Formula  Symmetry  Case  Theory  Ionization energy [eV]
monoclinic Hg₃ZrSe₂Br₆(001)  No. 14  6.8 Å thick film  DFT (PBEsol)  5.40